Simulation summary

We ran r2SCAN on HSE06 geometries on a Ru_Ge center in rutile GeO2 (charge +1, spin 3/2, about D2h symmetry, nucleus: Ge with 6 O at 1.87 to 1.95 Å, 3.48 Å from the atom with the most spin, mean of 4 alike) and found that its spin-up minus spin-down electron count in the atom's Voronoi cell is 0.002 electrons.
When Co on Hf's site in HfSiO4 in I41/amd (charge 0, spin 5/2, about Cs symmetry, nucleus: Co with 6 O at 1.98 to 2.12 Å, part of the defect and with the most spin) is calculated with DD-PBE0 on HSE06 geometries, the spin-up minus spin-down electron count in the atom's Voronoi cell is 3.270 electrons.
When a W_i center in wurtzite GaN in No. 186 (charge +2, spin 1, about Cs symmetry, nucleus: Ga with 4 N at 1.92 to 1.97 Å, 3.29 Å from the atom with the most spin, mean of 2 alike) is calculated with PBEsol on HSE06 geometries, the spin-up minus spin-down electron count in the atom's Voronoi cell is 0.015 electrons.
When the F_i–Se_Si center in c-Si (charge 0, spin 1/2, about Cs symmetry, nucleus: Si with 4 Si at 2.36 Å, 4.46 Å from the atom with the most spin, mean of 6 alike) is calculated with DD-PBE0 on HSE06 geometries (remark: probably depends on the cell's size; sensitive to the k-mesh), the spin-up minus spin-down electron count in the atom's Voronoi cell is 0.003 electrons.
When Al on Si's site next to B on C's site in 3C-SiC in F-43m (3C polytype, charge -1, spin 1/2, about C3v symmetry, nucleus: Si with 4 C at 1.87 to 1.89 Å, 4.66 Å from the atom with the most spin, mean of 3 alike) is calculated with DD-PBE0 on HSE06 geometries, the spin-up minus spin-down electron count in the atom's Voronoi cell is 0.006 electrons.
We ran r2SCAN on HSE06 geometries on Ti on Zr's site next to a vacancy of O in monoclinic ZrO2 in P21/c (charge 0, spin 1, on the O site with 3 Zr at a mean 2.09 Å, about C1 symmetry, nucleus: Ti with 6 O at 2.04 to 2.28 Å, part of the defect and with the most spin) and found that its spin-up minus spin-down electron count in the atom's Voronoi cell is 1.233 electrons.
We ran PBEsol on HSE06 geometries on the v_P–Si_Ga center in 3C-GaP (charge -1, spin 1/2, about C1 symmetry, nucleus: Ga with 4 P at 2.35 to 2.37 Å, 4.0 Å from the atom with the most spin) (remark: a lower, rearranged state exists) and found that its spin-up minus spin-down electron count in the atom's Voronoi cell is 0.024 electrons.
When a Se_N center in beta-Si3N4 (charge -2, spin 1/2, on the N site with 3 Si at a mean 1.74 Å, about C1 symmetry, nucleus: Si with 3 N at 1.78 to 1.81 Å and 1 Se at 2.33 Å, with the most spin) is calculated with PBEsol on HSE06 geometries (remark: this charge is never the stable one), the spin-up minus spin-down electron count in the atom's Voronoi cell is 0.313 electrons.